DFT results

| compound | system | functional | result |
|---|---|---|---|
| gaseous Nb(iPr)F4 | name: tetrafluoro(isopropyl)niobium | ωB97M-V without VV10//ωB97X-D3(BJ) | permanent dipole moment 2.50 D |
| gaseous Sc(Me-amd)(NH2NH)Cp | Me-amd: N,N'-dimethylacetamidinate | ωB97X-D3(BJ) | total dipole moment 2.28 D |